Simulation summary

[PBEsol+DMFT] tetragonal MnFeZrGe2 (I-4m2, No. 119), biaxially strained by +2% in the (110) plane: calculated band gap = 0.0 eV
[evGW0@r²SCAN] orthorhombic Ag2HgGeS2Se2 (Fmm2, No. 42): calculated band gap = 0.7 eV
[DFT-PBEsol] rhombohedral Sc2Rh4ZnGe (R-3m, No. 166): calculated band gap = 0.0 eV
[DFT (LDA)] face-centered cubic nickel, -1.5% axial strain in the [111] direction: calculated band gap = 0.0 eV; vs experiment: unstrained Ni (Fm-3m): band gap 0 eV (a metal, no gap)
[DFT-HSE06] monoclinic Pb5SnS5Se (Pm, No. 6), +2% axial strain in the [100] direction: calculated band gap = 0.8 eV
[DFT-PBEsol] trigonal MgCu2Zn3Si2 (P3m1, No. 156): calculated band gap = 0.0 eV
[PBEsol+D3(BJ)] triclinic C14H14N4O4 (P-1, No. 2), +3% biaxial (001) strain at constant perpendicular cell length: calculated band gap = 1.5 eV
[OFR2] orthorhombic FeNbGe2 (Pmmn, No. 59), up-up-down-down spin configuration: calculated band gap = 0.0 eV
[r²SCAN+rVV10] rhombohedral Sb3AsN12 (R3m, No. 160): calculated band gap = 0.4 eV
[PBEsol+DMFT] r-TiAl2, pressurized to 15 GPa: calculated band gap = 0.0 eV
[PBE0] triclinic C4H6N2O4 (P-1, No. 2), pressurized to 3 GPa: calculated band gap = 5.3 eV
[WC] hexagonal AuSbO2 (P63/mmc, No. 194): calculated band gap = 0.0 eV